First-principles data

Within r2SCAN+U ΔSCF, scaled to measurement, RbSrCl3 [Pnma] is found to have an estimated energy of Eu²⁺'s lowest 4f-5d absorption of 3.09 eV.